DFT results

[DFT (r2SCAN)] Bi1 Sb3 Y4 (I4/mmm) (remark: doubtful: the average over energy may be far from the value at the Fermi level itself, and can even change the other way): average DOS within approximately ±0.4 eV of the Fermi level = 0.122 states/eV per atom
[PET-OMat-S (machine-learned potential)] MoAsP (P1): average volume per atom = 16.0 Å^3/atom